Calculated properties

Sr2CuMnO3Se (P4/nmm) by MACE-MPA-0 (machine-learned potential) -> shear modulus (VRH average) 26.14 GPa, Young's modulus (Voigt–Reuss–Hill average) 68.98 GPa, elastic modulus C$_{11}$ 135.7 GPa, elastic modulus C$_{12}$ 52.02 GPa, elastic modulus C$_{13}$ 36.24 GPa, elastic modulus C$_{33}$ 79.39 GPa
Ti$_6$W$_5$Rh (Immm) by SevenNet-l3i5 (machine-learned potential) -> shear modulus (VRH average) 48.43 GPa, Young's modulus (Voigt–Reuss–Hill average) 133.9 GPa, VRH Poisson's ratio 0.383, polycrystalline longitudinal sound velocity 4.715 km s⁻¹, polycrystalline transverse sound velocity 2.055 km s⁻¹, elastic Debye temperature θ$_D$ 275.4 K
Ca$_2$Pd$_2$InSn$_3$ (Cm) by PET-OMat-S (machine-learned potential) -> shear modulus (VRH average) 22.16 GPa, Young's modulus (Voigt–Reuss–Hill average) 58.70 GPa, VRH Poisson's ratio 0.324, polycrystalline longitudinal sound velocity 3.564 km s⁻¹, polycrystalline transverse sound velocity 1.817 km s⁻¹, elastic Debye temperature θ$_D$ 211.2 K
Hf$_3$RuCo$_2$ (P$\bar{3}$m1) by PET-OMat-S (machine-learned potential) -> shear modulus (VRH average) 69.47 GPa, Young's modulus (Voigt–Reuss–Hill average) 182.3 GPa, elastic modulus C$_{11}$ 252.7 GPa, elastic modulus C$_{12}$ 114.5 GPa, elastic modulus C$_{13}$ 116.8 GPa, elastic modulus C$_{33}$ 250.9 GPa